DFT results

crystal	case	method	remark	result
a-HfO₂ dosed with 0.8 HBr per nm², starting from the bare surface	recoil ejection of OH from the surface, OH with 2 O-Hf bonds to the surface given a translational kick straight out along the normal, its O starting 1.17 Å under the highest atom, in a 1.19 nm² cell at 0 K	HSE06 on r2SCAN geometries	not checked against measurements; a learned potential made the glass	frozen-fragment dissociation energy for loss of neutral OH 6.41 eV
surface obtained by adding 29.0 F atoms per nm² to bare Al(111)	recoil ejection of F from the surface, outermost F atom with 2 F-Al bonds to the surface, recoil along the outward surface normal, 0.83 nm² cell, 0 K	RPBE on r2SCAN geometries	the same calculation in r2SCAN missed its lab check on differences between elements' cohesive energies	rigid dissociation energy for loss of neutral F (no atoms relaxed) 7.32 eV